DFT results

In5GaTe6, sheet by r2SCAN meta-GGA (remark: doubtful: the cell and its end members may not have kept one structure) → alloy formation energy referenced to the corresponding GaTe and InTe sheets 6.607 meV atom⁻¹